{"formula": "InAl₅As₃Sb₃", "sg": "P3m1", "case": "neutral antisite Al on the Sb sublattice (AlSb) (site 1 of 3), 36-atom cell", "xc": "r2SCAN", "remark": "doubtful: the moment doesn't fit the electron count, so bands are partly filled on this k-mesh", "computed HOMO-LUMO gap [eV]": 0.000}
{"formula": "wolframite-type indium tantalate", "case": "substitutional Pt impurity at the In site (PtIn), 25% Pt", "xc": "optB86b-vdW", "computed HOMO-LUMO gap [eV]": 0.000}
{"formula": "Hf₄ZrSSe₉", "sg": "P3m1", "case": "neutral Hf vacancy (VHf) (site 1 of 4), 45-atom cell", "xc": "LDA", "computed HOMO-LUMO gap [eV]": 0.000}
{"formula": "CsNaTiO₃", "sg": "Cmcm", "case": "substitutional Br impurity at the O site (BrO) (6-fold site), 1 in 24", "xc": "DD-r2SCANH", "computed HOMO-LUMO gap [eV]": 3.966, "net μ_spin per cell [μ_B]": 1, "maximum local spin moment [μ_B]": 0.795}